[LAK on r2SCAN geometries] amorphous InGaZnO4, In atom (bonded to 6 O; 2.88 Å from the defect) at interstitial H (charge +1; as a hydroxyl; nearest metals In at 2.4 Å, In at 2.7 Å, Zn at 2.8 Å, Ga at 2.8 Å and In at 2.9 Å) (remark: such values missed their lab check, which had only other elements; a learned potential made the glass; the sign means little, as η is near 1): C_Q (e²qQ/h) of ¹¹⁵In = -201 MHz